Simulation summary

When Pt4ZnGa3Ge4 (platinum zinc gallium germanide) in P-43m is calculated with LDA, the calculated E_gap is 0.0 eV.
When RuAlCl6 (ruthenium aluminum chloride) in R-3m (uniaxial strain ε = +1% along [0001]) is calculated with rVV10 (remark: not the ground state; doubtful: the run may have ended in a false, metastable or unconverged electronic or spin state), the calculated E_gap is 0.0 eV.
When ordered BaS0.2Se0.8 in Immm is calculated with LDA, the calculated E_gap is 1.8 eV.
When BeZn4Se3Te2 in Imm2 (uniaxial strain ε = -1% along [010]) is calculated with RS-DDH, the calculated E_gap is 2.3 eV.
When Y3Au2Ga intermetallic in P4/mmm (uniaxial strain ε = +0.75% along [100]) is calculated with r2SCAN, the calculated E_gap is 0.0 eV.
When CaMg3As2N6 in P1 is calculated with PBEsol+D3(BJ), the calculated E_gap is 2.6 eV.
When Ca2Pd2In intermetallic in Immm is calculated with HSE06, the calculated E_gap is 0.0 eV.
We ran HSE06 on cubic MnZrF6 in Fm-3m and found that its calculated E_gap is 5.7 eV.
When ScNiGe (scandium nickel germanide) in P63mc (at the lattice parameters of ScNiSn) is calculated with HSE06, the calculated E_gap is 0.0 eV.
When Ca4Po3S in Pm-3m is calculated with HSE06, the calculated E_gap is 2.3 eV.
When Rb2AcYSe4 in P2/m is calculated with TPSSh, the calculated E_gap is 2.9 eV.
When ScIn2AlN4 (scandium indium aluminum nitride) in Amm2 (at p = 8 GPa) is calculated with HSE06, the calculated E_gap is 2.5 eV.